Simulation summary

| formula | case | theory | remark | result |
|---|---|---|---|---|
| Si3H8* → SiH3SiH2SiH2* + H* on CoSi(100) (Co/Si-terminated) with 1.3 nm⁻² of preadsorbed N,N'-diisopropylacetamidinate | 1.56 nm² cell, iPr-amd: N,N'-diisopropylacetamidinate | r²SCAN+rVV10//rev-vdW-DF2 | the same calculation in rev-vdW-DF2 missed its lab check on clean surfaces' barriers; no saddle, as the path falls straight to the products; the slab's lower magnetic state isn't used | proposed-path E_max relative to infinitely separated product adsorbates 0.26 eV; apparent barrier along the proposed path, referenced to the gas-phase reactant -3.37 eV |
| RhF4* → RhF3* + F* on C-precovered Al/Rh-terminated RhAl(110) (7.9 C/nm²) | lateral cell area: 1.01 nm² | RPBE//rev-vdW-DF2 | the surface itself rearranges; a bond is so stretched that an adsorbate may be little more than its pieces; the layer rearranges into a lower form than its reference; an adsorbed state may be short-lived; the layer rearranges into a higher form than its reference, and a lower one may exist; the layer has a lower arrangement that the search missed; counts from the reactant's rearranged layer; may include a further rebuilding of the surface; the layer is metastable; no saddle was found on the path; further bonds break past the saddle | proposed-path E_max relative to infinitely separated product adsorbates 2.25 eV |
| SiH2I2* → SiH2I* + I* on Cl-precovered, Si-terminated tetragonal WSi2(112) (8.0 Cl/nm²) | lateral cell area: 1.24 nm² | optB88-vdW//rev-vdW-DF2 | the same calculation in rev-vdW-DF2 missed its lab check on clean surfaces' barriers; the surface itself rearranges; the layer rearranges into a higher form than its reference, and a lower one may exist; the layer has a lower arrangement that the search missed; counts from the reactant's rearranged layer; the top may be too high, as its layer is in a higher form than the reactant's; may include a further rebuilding of the surface; no saddle, and the path may rise further | proposed-path E_max relative to infinitely separated product adsorbates 2.71 eV |